Computed values

compound, case, functional, remark, result
organosilicate glass (SiCOH) with 25% of its bridges as Si-CH2-Si (Si32C16O48H32 model), "reaction Si-O + HBr → Si-Br + H-O of one molecule with one Si-O bond, scissile bond of 1.62 Å chosen to give a low-energy product, attacked Si center 4-fold coordinated by O, departing O 2-fold by Si with a bond angle of 131°", PBE0-D3(BJ) on r2SCAN+rVV10 geometries, the same calculation in r2SCAN+rVV10 missed its lab check on reaction energies; the glass is a bond-switching model, "reaction energy ΔE referenced to the isolated molecule and the bare glass, negative if favorable -0.07 eV"
"loss of a C atom from CCCCC* to the Si-terminated NiSi2(111) surface, leaving CCCC* + C*", -, r2SCAN+rVV10//rev-vdW-DF2, not checked against measurements; the surface itself rearranges, energy of reaction with all species adsorbed separately 1.62 eV
surface reaction Rh(CH2CHCH2)(CO)2* + O* ⟶ Rh(CO)2* + CH2CHCH2O* on the Rh(111) slab, -, RPBE//rev-vdW-DF2, this method puts whole depositions too far uphill, energy of reaction with all species adsorbed separately 0.94 eV
elementary step CH3C(CH)N* → CH3CCH* + N* at the Co/Si-terminated (100) surface of CoSi, -, optB88-vdW//rev-vdW-DF2, not checked against measurements, energy of reaction with all species adsorbed separately 0.69 eV
CH2CH* → CH2C* + H* on Mo(111), -, optB88-vdW//rev-vdW-DF2, not checked against measurements, energy of reaction with all species adsorbed separately -0.42 eV
"Ru–CH2CHCHCH bond cleavage in adsorbed Ru(CH2CHCHCH), giving Ru* + CH2CHCHCH*, on Ru(10-11)", -, r2SCAN+rVV10//rev-vdW-DF2, this method puts whole depositions too far uphill, energy of reaction with all species adsorbed separately -0.10 eV
a-SiC:H with 42 at.% H (modeled as Si40C44H60), "reaction Si-C + HF → Si-F + H-C of one molecule with one Si-C bond, mean value for 3 representative bonds", rev-vdW-DF2 on r2SCAN+rVV10 geometries, the same calculation in r2SCAN+rVV10 missed its lab check on reaction energies; the glass is a bond-switching model, "reaction energy ΔE referenced to the isolated molecule and the bare glass, negative if favorable -0.11 eV"
"otherwise clean Si(001)-2×1, with one C atom in the nearest like top site that isn't bonded to the site", "reaction SiH2* → SiH* + H* (decomposition of an adsorbed fragment; the group's H moves to a surface Si atom that is bonded to its site) bridging neighbouring atoms of two dimers in one row (Si and Si), 2.36 nm² cell", r2SCAN+rVV10, "not checked against measurements; a state with two lone dangling bonds may have a lower, spin-polarized form", "net energy change on reaction, ΔE 0.02 eV"